r2SCAN predicts that Mo₃Zn in Pm-3n, cubic has a net magnetization of 0.0 μ_B/atom.
r2SCAN+rVV10 predicts that Bi₃Cl₂O₄Rb in P4/mmm, tetragonal has a net magnetization of 0.0 μ_B/atom.
r2SCAN predicts that perovskite barium zirconium trisulfide in Pnma, orthorhombic has a net magnetization of 0.0 μ_B/atom.
r2SCAN gives BInO₈P₂ in I-4, tetragonal a net magnetization of 0.0 μ_B/atom.
r2SCAN predicts that N₂OSrU in P4/mmm, tetragonal has a net magnetization of 0.0 μ_B/atom.
r2SCAN+rVV10 predicts that Ag2ZrBr6 in P-31c has a net magnetization of 0.0 μ_B/atom.
HSE06 gives AsGa₂H₃P₂SeZn in Cmc2₁, orthorhombic a net magnetization of 0.0 μ_B/atom.
r2SCAN+rVV10 gives Ta₃Te₂ in I4/mmm, tetragonal a net magnetization of 0.0 μ_B/atom.
r2SCAN gives MgScSi in P-62m, hexagonal a net magnetization of 0.3 μ_B/atom.
r2SCAN gives Mo2ReSiC in Cmcm a net magnetization of 0.0 μ_B/atom.
optB86b-vdW predicts that ordered GeBr₀.₅Cl₁.₅ in P2₁/m, monoclinic has a net magnetization of 0.0 μ_B/atom.
PBEsol gives CHf₄N₃ in I4/mmm, tetragonal a net magnetization of 0.0 μ_B/atom.
r2SCAN gives LiRhRu₂ in P3m1, trigonal (remark: the magnetic order is undecided) a net magnetization of 0.0 μ_B/atom.
r2SCAN predicts that Au₇Rb₃ in Cmmm, orthorhombic has a net magnetization of 0.0 μ_B/atom.
PBEsol gives N₂Pa in Fm-3m, cubic a net magnetization of 0.0 μ_B/atom.
HSE06+D3 predicts that Li5ON in R3m has a net magnetization of 0.0 μ_B/atom.
r2SCAN+rVV10 predicts that defect chalcopyrite cadmium aluminum sulfide in I-4, tetragonal has a net magnetization of 0.0 μ_B/atom.
r2SCAN+rVV10 gives CeIKO₆ in P312, trigonal a net magnetization of 0.0 μ_B/atom.
r2SCAN+D4 predicts that PoS2 in P-3m1 has a net magnetization of 0.0 μ_B/atom.
r2SCAN+rVV10 predicts that IInSr in P-3m1, trigonal has a net magnetization of 0.0 μ_B/atom.
r2SCAN+rVV10 predicts that potassium trichlorogermanate in P2₁/m, monoclinic has a net magnetization of 0.0 μ_B/atom.
r2SCAN+rVV10 predicts that KPbRbZn in P2₁/m, monoclinic has a net magnetization of 0.0 μ_B/atom.
r2SCAN gives Ga₃Nb in I4/mmm, tetragonal a net magnetization of 0.0 μ_B/atom.
optB86b-vdW predicts that LaN₂Sr₂ in P-3m1, trigonal has a net magnetization of 0.0 μ_B/atom.
r2SCAN+rVV10 predicts that AcKS₂Te₄Th in I4mm, tetragonal has a net magnetization of 0.0 μ_B/atom.
r2SCAN gives white tin (elemental tin) a net magnetization of 0.0 μ_B/atom.
r2SCAN predicts that AlCu₂ in I4/mmm, tetragonal has a net magnetization of 0.0 μ_B/atom.
HSE06 gives lead chloride fluoride in P-62m, hexagonal a net magnetization of 0.0 μ_B/atom.
r2SCAN gives ordered Rb₀.₅K₀.₅Cu₂Si in P3m1, trigonal a net magnetization of 0.0 μ_B/atom.
r2SCAN gives LiO₄RbW in P6₃, hexagonal a net magnetization of 0.0 μ_B/atom.
r2SCAN gives OsP₆Pd in C2/m, monoclinic a net magnetization of 0.0 μ_B/atom.
r2SCAN predicts that GaGeY in I4₁md, tetragonal has a net magnetization of 0.0 μ_B/atom.